{"formula": "Bi2AuO5", "sg": "P4/ncc", "xc": "r2SCAN", "average Bi Bader charge [e]": 2.08, "average Au Bader charge [e]": 1.17, "average O Bader charge [e]": -1.06}
{"formula": "W3V5O20", "sg": "P1, no. 1", "xc": "r2SCAN+U", "slope of E_g versus pressure [meV/GPa]": -19.0, "computed volume deformation potential of the band gap a_V [eV]": 2.15, "computed direct band gap deformation potential ∂E_g,dir/∂ln V [eV]": 1.67, "normalized volume derivative of the magnetic moment, (V/M)(dM/dV)": 0.18, "incompressibility K [GPa]": 113}
{"formula": "NaYb(BH4)4", "sg": "C2/c", "xc": "r2SCAN", "main component V_zz of the EFG tensor at Na [×10²¹ V/m²]": -0.83, "η of the EFG at Na": 0.70, "magnitude of e²qQ/h at the Na site [MHz]": 2.08, "highest Na NQR frequency [MHz]": 1.12}
{"formula": "CrCoNiO4", "sg": "P4_1, no. 76", "xc": "r2SCAN+U shifted to the HSE06 gap", "long-wavelength refractive index": 2.26, "electronic dielectric constant": 5.12, "refractive index at a wavelength of 589 nm": 2.36, "optical birefringence (λ → ∞)": 0.014, "optical birefringence at 589 nm": 0.017, "Abbe number": 16}
{"formula": "NaTlAgCl3", "sg": "P21/m", "xc": "r2SCAN+rVV10", "electron mass 6° off the c-axis [m0]": 0.54, "b-axis electron effective mass [m0]": 0.66, "m_n* at 6° to the bc-plane normal [m0]": 2.7}
{"formula": "Ca2Pd6Bi", "sg": "C2/m", "xc": "r2SCAN", "CIE L*": 79, "CIE 1976 a* coordinate": -1, "color parameter b*": 5, "chroma (C*_ab)": 5}
{"formula": "CdSn4(PO4)6", "sg": "R-3", "xc": "r2SCAN", "4d-projected electron count per Cd site in the occupied bands": 10, "occupied Cd 4d band center relative to the valence band maximum [eV]": -6.61, "5s-projected electron count per Sn site in the occupied bands": 0.6, "occupied Sn 5s band center relative to the valence band maximum [eV]": -8.17, "5p-projected electron count per Sn site in the occupied bands": 0.9, "occupied Sn 5p band center relative to the valence band maximum [eV]": -5.56}
{"formula": "Na3Tl(PO4)2", "sg": "C2/m", "xc": "r2SCAN", "formation energy from the elements [eV/atom]": -2.17}
{"formula": "AlPd3Li", "sg": "Cmcm, no. 63", "xc": "r2SCAN", "average atomic basin volume of lithium from Bader analysis [Å^3]": 2.9, "average atomic basin volume of palladium from Bader analysis [Å^3]": 19.7, "average atomic basin volume of aluminum from Bader analysis [Å^3]": 6.3}
{"formula": "FrTl5Cl6", "sg": "C2/m", "xc": "r2SCAN+rVV10", "effective mass of holes in the [101] direction [m0]": 0.62, "hole eff. mass (b direction) [m0]": 1.5, "effective mass of holes in the [10−1] direction [m0]": 1.8}
{"formula": "Au3Y7", "sg": "P6_3mc, no. 186", "xc": "r2SCAN", "computed E_g (with SOC) [eV]": 0.00}
{"formula": "In3Pt2PdZr3", "sg": "P-62m, no. 189", "xc": "r2SCAN", "computed E_g (with SOC) [eV]": 0.00}
{"formula": "HgFr4P2", "sg": "R-3m, no. 166", "xc": "r2SCAN+rVV10 shifted to the HSE06 gap", "index of refraction at 589 nm for light polarized perpendicular to the c-axis": 3.01, "refractive index along the c axis at 589 nm": 3.43}
{"formula": "C7H13ClN2O", "sg": "P-1, no. 2", "xc": "r2SCAN+rVV10", "bulk elastic modulus [GPa]": 14}
{"formula": "CuCs2ICl6", "sg": "I4/mmm, no. 139", "xc": "r2SCAN+rVV10 shifted to the HSE06 gap", "direct absorption onset at α = 10 μm⁻¹ [eV]": 0.87, "maximum theoretical PV efficiency for a 0.5-micrometer-thick absorber (direct absorption only) [%]": 22.5}
{"formula": "Ba2Cu2US5", "sg": "C2/m", "xc": "r2SCAN", "11 component of the elastic stiffness tensor in Voigt notation [GPa]": 81.7, "12 component of the elastic stiffness tensor in Voigt notation [GPa]": 40.1, "13 component of the elastic stiffness tensor in Voigt notation [GPa]": 42.7, "22 component of the elastic stiffness tensor in Voigt notation [GPa]": 115, "23 component of the elastic stiffness tensor in Voigt notation [GPa]": 25.1, "33 component of the elastic stiffness tensor in Voigt notation [GPa]": 91.3}
{"formula": "C8H14Cl2Cu2N4S2", "sg": "P2_1/c, no. 14", "xc": "r2SCAN+rVV10", "3d-projected electron count per Cu site in the occupied bands": 9.7, "occupied Cu 3d band center relative to the valence band maximum [eV]": -1.24, "2p-projected electron count per C site in the occupied bands": 2.6, "occupied C 2p band center relative to the valence band maximum [eV]": -6.23, "2p-projected electron count per N site in the occupied bands": 3.6, "occupied N 2p band center relative to the valence band maximum [eV]": -6.60}
{"formula": "BiPt2Te", "sg": "P-3m1, no. 164", "xc": "r2SCAN+rVV10", "CIE L*": 84, "CIE 1976 a* coordinate": 1, "color parameter b*": 7, "chroma (C*_ab)": 8}
{"formula": "Ti3ZrSb2P2", "sg": "P3m1, no. 156", "xc": "r2SCAN", "interband part of Im ε(ω) at a photon energy of 3 eV": 20, "interband part of Im ε(ω) at a photon energy of 5 eV": 8.2}
{"formula": "GaN5O14", "sg": "I-4, no. 82", "xc": "r2SCAN+rVV10", "effective electron mass in the c direction [m0]": 41}
{"formula": "YCo2RhB2", "sg": "Cmmm", "xc": "r2SCAN", "magnetic moment per atom [Bohr magnetons per atom]": 0.00}
{"formula": "CoHo5Sb2", "sg": "Pnma, no. 62", "xc": "r2SCAN+rVV10", "local magnetic moment on Co excluding 4f moments [Bohr magnetons]": 0.56}
{"formula": "Ag2CrBr6", "sg": "P-1", "xc": "r2SCAN+U+rVV10", "4d-projected electron count per Ag site in the occupied bands": 9.8, "occupied Ag 4d band centre relative to E_F [eV]": -2.90, "3d-projected electron count per Cr site in the occupied bands": 4.5, "occupied Cr 3d band centre relative to E_F [eV]": -2.87, "4p-projected electron count per Br site in the occupied bands": 5.4, "occupied Br 4p band centre relative to E_F [eV]": -2.64}
{"formula": "Li2S2", "sg": "P42/mnm", "xc": "r2SCAN", "average Li Bader charge [e]": 0.88, "average S Bader charge [e]": -0.88}